Calculated properties

Ta2NiAl3 in P63/mmc; DFT (LDA); calculated bandgap energy: 0.00 eV